Calculated properties

| Formula | Symmetry | Case | Method | Remark | Result |
|---|---|---|---|---|---|
| Mo$_2$VTiO$_6$ | No. 146 | +3.6% biaxial strain in the (0001) plane | DFT-PBEsol | doubtful: it relaxed to a cell whose proportions differ from the given one's by over 8% | net spin moment 0.1 μB per atom |
| InSbO$_4$ | No. 14 | - | DFT-HSE06 | - | calculated bandgap energy 2.8 eV |